DFT results

DFT-HSE06 predicts that a (010)-oriented LiCNS surface (Pnma) (t_film = 3.6 Å) has an EA of 1.49 eV.